Computed values

BaPr2NiO5 [Immm, No. 71] / r2SCAN+U+rVV10 (remark: 4f levels left out) / calculated band gap: 2.46 eV
MnSn2I6 [C2/m, No. 12] / r2SCAN+U+rVV10 (remark: the magnetic order is undecided) / largest atomic magnetic moment: 4.63 Bohr magnetons / volume magnetization μ_0M: 0.00 T / energy by which FM order is favored over the best competing order: 0.0 meV per magnetic atom
Li2PdAl [F-43m] / r²SCAN / calculated band gap: 0.00 eV
MgZr3Tc2 [Fd-3m, No. 227] / r²SCAN / mean atomic volume: 19.0 Å^3/atom
(110) Rb2MgO2 surface [Ibam, No. 72] / HSE06, as a correction to r2SCAN+rVV10 / ionisation potential at the HSE06 level: 2.11 eV / HSE06 electron affinity: -2.00 eV
ThCr2Si2-type BaCo2As2 / r2SCAN+rVV10 / mean atomic volume: 19.4 Å^3/atom
Sc7CrV8O32 [C2, No. 5] / r²SCAN / ρ: 4.29 g/cm3 / signed distance to the hull of all other phases (positive above): 48 meV per atom / E_coh per atom: 6.34 eV/atom
Hg8Cd7PdO16 [C2/m, No. 12] / GGA-PBEsol / mean atomic volume: 15.5 Å^3/atom
BaPdAs [P-6m2, No. 187] / r²SCAN / formation energy per atom: -1.07 eV/atom
CsCl-type IrGa [Pm-3m], (110) surface / RPA, on RPBE's structures / RPA adsorption energy of CO: -1.56 eV
CsCl-type ScRh / r²SCAN / mean E_vac for a set of vacancies: 1.91 eV
BaSi2O5 [Pnma] / HSE / calculated band gap: 6.60 eV
PtVO4 [I41md, No. 109] / HSE / magnetic moment per atom: 0.00 μB/atom
La3SnC [Pm-3m, No. 221] / r2SCAN+rVV10 / magnetic moment per atom: 0.00 μB/atom
InNbO3 [R-3, No. 148] / HSE / calculated minimum direct energy gap: 2.75 eV / ρ: 4.46 g/cm3 / signed distance to the hull of all other phases (positive above): 53 meV per atom
(012) NbNiGe surface [Pnma, No. 62], spin-unpolarized / r²SCAN / work function φ: 4.40 eV
MgNb2O6 (magnesium metaniobate) [P42/mnm, No. 136] / HSE / magnetic moment per atom: 0.00 μB/atom
La3Mg7Sn4 [C2/m, No. 12] / r2SCAN+rVV10 / ρ: 4.85 g/cm3 / signed distance to the hull of all other phases (positive above): 10 meV per atom / E_coh per atom: 3.33 eV/atom / DOS(E_F): 0.29 per eV per atom
(111) CaAu surface [Cmcm, No. 63] / r2SCAN+rVV10 / work function φ: 3.14 eV
Hf2TiO6 [P42/mnm] / r²SCAN / bulk modulus K: 229 GPa
(21-31) Co4GaGe3 surface [R3, No. 146] / r²SCAN / surface energy per unit area: 1.50 J/m^2
Ge3SbTe6 [P21/m, No. 11], neutral v_Sb, in the antimony-rich limit / r2SCAN+rVV10 / E_form: 0.87 eV
CsPO2NH [R-3, No. 148] / r²SCAN / formation energy per atom: -1.68 eV/atom
CdZn4Te5 [P3m1] / a fit to the RPA's screening (on r2SCAN's bands) / screening parameter: 1.16 Å⁻¹